| Formula | Space group | System | Functional | Remark | Result |
|---|---|---|---|---|---|
| SiC | P63mc | interstitial N at the Si core of the Frank partial of vacancy type, 4H polytype, Burgers vector 1/4[0001], line along ⟨11-20⟩, fault plane (0001), lowest core structure found, one defect per 12.3 Å of line | DFT (r2SCAN) | this method missed its lab check in Si; the clean core has a lower form, which was corrected for | defect–dislocation binding energy for q = 0, positive for attraction 5.22 eV; defect–dislocation binding energy for q = +1, positive for attraction 5.64 eV; defect–dislocation binding energy for q = -1, positive for attraction 5.31 eV |
| GaAs | F-43m | interstitial F at the As core of the 90° Shockley partial, Burgers vector 1/6⟨112⟩, line along ⟨110⟩, glide plane (111), core structure: glide set, with the double-period reconstruction, one defect per 16.0 Å of line | HSE06 on r2SCAN geometries | the same calculation in r2SCAN missed its lab check in Si; includes the potential of a charged line, which depends on the cell | defect–dislocation interaction energy, attraction counted as positive, Fermi energy 0.25 eV above the valence band edge 1.00 eV; defect–dislocation interaction energy, attraction counted as positive, Fermi energy 1.11 eV above the valence band edge 1.04 eV |
| Si | Fd-3m, No. 227 | Ru on Si's site at the 90° Shockley partial, Burgers vector 1/6⟨112⟩, line along ⟨110⟩, glide plane (111), core structure: glide set, with the double-period reconstruction, one defect per 15.4 Å of line | HSE06 on r2SCAN geometries | the same calculation in r2SCAN missed its lab check | E_b to the dislocation (E_b > 0 attractive), E_F at midgap, q_core = -1, q_bulk = 0 0.42 eV; defect–dislocation binding energy for q = 0, positive for attraction 0.38 eV |
| InP | F-43m, No. 216 | P vacancy at the P core of the 30° Shockley partial, Burgers vector 1/6⟨112⟩, line along ⟨110⟩, glide plane (111), core structure: glide set, with its core atoms paired along the line, one defect per 16.7 Å of line | HSE06 on r2SCAN geometries | the same calculation in r2SCAN missed its lab check in Si; includes the potential of a charged line, which depends on the cell | E_b to the dislocation (E_b > 0 attractive), E_F at midgap, q_core = -1, q_bulk = +1 0.94 eV; defect–dislocation binding energy for q = +1, positive for attraction 0.79 eV; defect–dislocation binding energy for q = -1, positive for attraction 1.72 eV |
| Pt | Fm-3m, No. 225 | Au on Pt's site at the 1/2⟨110⟩ 60° dislocation, b = 1/2⟨110⟩, line direction ⟨110⟩, slip plane (111), defect spacing of 8.3 Å along the line | r2SCAN on PBEsol geometries | this method missed its lab check in other metals | dislocation binding energy E_b (E_b > 0 means attraction) 0.27 eV |
| BAs | F-43m, No. 216 | interstitial Li at the B core of the 30° Shockley partial, Burgers vector 1/6⟨112⟩, line along ⟨110⟩, glide plane (111), core structure: glide set, with its core atoms paired along the line, one defect per 13.5 Å of line | DFT (r2SCAN) | this method missed its lab check in Si; the clean dislocation would itself be charged; includes the potential of a charged line, which depends on the cell | defect–dislocation binding energy for q = +1, positive for attraction 1.02 eV |
| Mo | Im-3m, No. 229 | Os on Mo's site at the 1/2⟨111⟩ 71° mixed dislocation, b = 1/2⟨111⟩, line direction ⟨111⟩, slip plane (110), defect spacing of 8.1 Å along the line | RPBE on PBEsol geometries | the same calculation in r2SCAN missed its lab check in other metals | dislocation binding energy E_b (E_b > 0 means attraction) 0.60 eV |
| GaP | F-43m, No. 216 | S on P's site at the Ga core of the Lomer edge dislocation, Burgers vector 1/2⟨110⟩, line along ⟨110⟩, glide plane (001), core structure: 5/7 ring, one defect per 15.4 Å of line | HSE06 on r2SCAN geometries | the same calculation in r2SCAN missed its lab check in Si; includes the potential of a charged line, which depends on the cell; the crystal between the cell's cores is strongly sheared | defect–dislocation interaction energy, attraction counted as positive, Fermi energy 0.5 eV above the valence band edge 1.00 eV; defect–dislocation interaction energy, attraction counted as positive, Fermi energy 1.59 eV above the valence band edge 1.00 eV |